| formula | space group | case | theory | remark | unpaired electrons (charge +2) | unpaired electrons (charge +1) | unpaired electrons (charge 0) |
|---|---|---|---|---|---|---|---|
| Li2SrGeS4 | I-42m | S vacancy | r2SCAN with HSE06 band edges | further charges may be stable | 0.00 | 1 | 0.00 |